With LDA, we obtain for CrFeCoPb [F-43m] a volume per atom of 13.0 Å^3/atom.
Calculations on SrSnTeO6 [P312] with r²SCAN yield a harmonic average of the effective mass of holes over crystal directions of 4.293 m_e.
With AM05, we obtain for TaWGeSi3 [P4mm] a density of states N(E) averaged over approximately EF ± 0.2 eV of 0.230 states/eV per atom.
With HSE, we obtain for Rb2InBiI6 [R3] (at 1 GPa) (remark: without LO-TO splitting) a highest Γ-point phonon frequency of 117 cm-1.